DFT results

Y3BeBS7 (P6_3) was studied in r²SCAN, where its crystal density equals 3.54 g/cm³, its energy above the convex hull of competing phases equals 38 meV per atom and its E<sub>coh</sub> equals 5.36 eV/atom.
Within r²SCAN, CeCdZr<sub>3</sub>N<sub>6</sub> (Cmc2<sub>1</sub>, No. 36) is found to have a crystal density of 7.03 g/cm³ and an E<sub>coh</sub> of 6.06 eV/atom.